DFT results

formula	symmetry	method	volume [Å³ per atom]
Li<sub>8</sub>Pb<sub>2</sub>Mn<sub>2</sub>O<sub>11</sub>	P1	r2SCAN+U	10.2